In8Mg(301) surface (space group I4/mmm), In8Mg termination above In8Mg; r2SCAN; workfunction 3.88 eV
Ti3W(001) surface (space group P21/m), Ti termination above Ti and TiW; r2SCAN; workfunction 3.24 eV
AgAsCa(11-21) surface (space group P-62m), 2 As termination above 2 Ca; r2SCAN; workfunction 4.23 eV
Cu7Ge(111) surface (space group Fm-3m), 4 Cu termination above Cu3Ge; r2SCAN; workfunction 4.96 eV